compound & space group & system & functional & remark & result & measured \\
\hline
Ag₂CuSn & No. 25 & - & r²SCAN & doubtful: it includes the strain energy of another functional's geometry & enthalpy of formation 0.09 eV atom⁻¹ & - \\
IrPtGeSi & No. 6 & Al incorporated on the Si sublattice (AlSi) (next to 2 Ge, 2 Ir and 4 Pt), 25% Al doping & r2SCAN+rVV10 & - & mean density of states in a window of roughly ±0.4 eV centred on EF 0.212 states/eV per atom & - \\
GeSb₂Te₄ & No. 160 & two-dimensional crystal, 1-layer slab & vdW-DF2 & doubtful & IP 4.67 eV & - \\
PdAu & No. 221 & (110)-oriented surface, film 6.8 angstroms in thickness & LDA & doubtful: it includes the strain energy of another functional's geometry & E_surf 1.85 J m-2 & - \\
beta-quartz GeO₂ & - & - & r²SCAN & - & enthalpy of formation -1.71 eV atom⁻¹ & GeO2 (phase not stated): formation enthalpy = -580 kJ/mol, or -2 eV/atom (298 K) \\
Ga₂B₃N₂P₃ & No. 8 & - & PBEsol & - & enthalpy of formation -0.32 eV atom⁻¹ & - \\
TaWO₄ & No. 65 & - & rVV10 & - & mean density of states in a window of roughly ±0.4 eV centred on EF 0.423 states/eV per atom & - \\
rutile TiO₂ & No. 136 & - & r2SCAN+rVV10 & doubtful: it includes the strain energy of another functional's geometry & enthalpy of formation -3.42 eV atom⁻¹ & formation enthalpy = -945 kJ/mol (rutile, 298.15 K) \\
Ga₃Al₂PSb₃As & No. 8 & - & PBEsol & - & average electron effective mass 0.06 m₀ & - \\
anatase HfO₂ & - & (100)-oriented surface, film 4.0 angstroms in thickness & PBE & - & calculated Eg 4.20 eV & bulk HfO2 (phase not stated): band gap = 5.8 eV \\
Zn₂PI & - & two-dimensional crystal & LDA & doubtful & IP 4.06 eV & - \\
cubic perovskite BaMnO₃ & - & - & PBEsol & - & maximum site-projected spin moment 2.198 μ_B & BaMnO3 (hexagonal, P63/mmc): ordered moment = 3 μB (for Mn, 1.8 K) \\
CsPbBr₂Cl & No. 123 & - & PBE & - & polycrystalline transverse sound velocity 1.401 km s⁻¹; Debye temperature from elastic wave velocities 134.7 K & - \\
TiSnS₃Se & No. 156 & - & PBE & - & calculated occupied-unoccupied gap 0.000 eV & - \\
VInB₂O₆ & No. 148 & - & PBE & - & lattice constant a 4.776 Å; unit-cell edge length c 15.22 Å & - \\
Sn₃Si₅C₄Ge₄ & No. 156 & neutral vacancy on the Sn sublattice (VSn) (next to 3 C), 48-atom host supercell & r²SCAN & - & average nearest-neighbor outward relaxation at the defect site -0.157 Å; maximum host-atom displacement Δr_max 2.449 Å & - \\